DFT (PBEsol) run on Sb2RuFeO6 (space group #8) finished: total magnetic moment per atom = 0.45 μB per atom
HSE06 hybrid DFT run on RhSc2Lu4O12 (space group #1) finished: total magnetic moment per atom = 0.16 μB per atom
HSE06 hybrid DFT run on BaCuMnTe3 (space group P21/m), on the lattice of BaCuMnSe3 (remark: doubtful: the run may have ended in a false, metastable or unconverged electronic or spin state) finished: total magnetic moment per atom = 0.33 μB per atom
MVS run on NiRh4Ru (space group #38) finished: total magnetic moment per atom = 0.39 μB per atom
TASK run on Co3FeSc2 (space group #166), +1.6% biaxial strain in the (0001) plane finished: total magnetic moment per atom = 0.83 μB per atom
DFT (PBEsol) run on Pd6FeSb (space group #123) finished: total magnetic moment per atom = 0.58 μB per atom
rMS-RPBEl run on GaNi6Mn (space group #123), -2.4% uniaxial strain along [001], other dimensions held finished: total magnetic moment per atom = 0.74 μB per atom
TM run on PtCoBa2N (space group #123), on the lattice of Ca2CoPtN (remark: doubtful) finished: total magnetic moment per atom = 0.02 μB per atom
HSE06 hybrid DFT run on Fe2NbBa3S9 (space group #164), at 2 GPa finished: total magnetic moment per atom = 0.65 μB per atom
r2SCAN+rVV10 run on ZnAuCo2Ba4 (space group #187), on the lattice of Ba4Rh2AuZn (remark: doubtful: the cell isn't fully relaxed) finished: total magnetic moment per atom = 0.29 μB per atom
WC run on FeHfCa2O6 (space group #225), on the lattice of Ba2HfFeO6 finished: total magnetic moment per atom = 0.20 μB per atom
DFT (PBEsol) run on Ni5Co (space group #10), +1.5% biaxial strain in the (100) plane finished: total magnetic moment per atom = 0.79 μB per atom